Simulation summary

* TiGe (space group F-43m): PET-OMat-S (machine-learned potential) (remark: doubtful: the cell is unstable against strain in DFT) elastic stiffness constant C11 55.56 GPa, elastic stiffness constant C12 61.91 GPa, elastic stiffness constant C44 -8.68 GPa
* Ga2Al4NAs5 (space group #156): PET-OMat-S (machine-learned potential) (remark: doubtful: the cell is unstable against strain in DFT) elastic stiffness constant C11 -146.2 GPa, elastic stiffness constant C12 314.7 GPa, elastic stiffness constant C13 36.41 GPa, elastic stiffness constant C33 154.4 GPa, elastic stiffness constant C44 28.57 GPa